(001)-oriented tetragonal SrTiO3 with a clean SrO-terminated surface, etch step CH3F(g) → CH3 (on 1 O) + F (on 2 Sr), with the surface's Ti-O parted (CH3F breaking its C-F bond), A = 1.21 nm² per surface cell by r²SCAN+rVV10 -> interatomic F-C distance in the activated complex (bond cleaved by the reaction) 1.87 Å, lower bound on the magnitude of the transition-state imaginary frequency 591 1/cm
bare 4H-SiC(11-20), etch step CHF3(g) → CF2 (on 1 C and 1 Si) + F (on 1 Si) + H (on 1 C) (CHF3 breaking its C-F bond), 1.07 nm² cell by r²SCAN+rVV10 (remark: other bonds change too) -> interatomic F-C distance in the activated complex (bond cleaved by the reaction) 1.86 Å, lower bound on the magnitude of the transition-state imaginary frequency 519 1/cm
bare monoclinic WO3(001), etch step CH2F2(g) → CH2F (on 1 O) + F (on 1 W) (CH2F2 breaking its C-F bond), 1.08 nm² cell by r²SCAN+rVV10 -> interatomic F-C distance in the activated complex (bond cleaved by the reaction) 2.10 Å, lower bound on the magnitude of the transition-state imaginary frequency 353 1/cm